{"formula": "V_O–S complex near the a-Al2O3/a-InGaZnO4 interface", "case": "a-Al2O3 side of interface 1, d = 0.6 Å", "xc": "HISS", "remark": "one site in one model; a lower structure may be missing; not checked against measurements", "binding energy with respect to atomic S (positive = exothermic binding) at EF = EC of amorphous InGaZnO4 [eV]": 2.54}